Calculated properties

r2SCAN run on TlIn4I5 [R-3m, #166], neutral vacant I site (site 3 of 3), 30-site supercell finished: mean outward shift of the defect site's first shell of neighbours = -0.301 Å, largest shift of a host atom = 0.345 Å
r2SCAN run on Y3CuAl3 [P-1, #2], neutral vacant Al site (next to 2 Al), 28-site supercell finished: largest shift of a host atom = 0.052 Å
r2SCAN run on ordered Ta0.5Nb0.5W3 [P4/mmm, #123] finished: lattice constant a = 4.517 Å, lattice constant c = 6.391 Å
r2SCAN run on BaAgSn(100) surface [P4/nmm, #129], film thickness 12.2 Å finished: surface energy = 0.59 J/m2